Computed values

K2MgBeF6 (Fm-3m, #225); r2SCAN; mean atomic volume: 11.2 Å³/atom
RbPb2Ta3O10 (Amm2, #38); HSE06; calculated minimum direct band gap: 4.52 eV